At the revPBE level, KBiSe₂ (space group R-3m) shows a formation enthalpy of -0.76 eV atom⁻¹.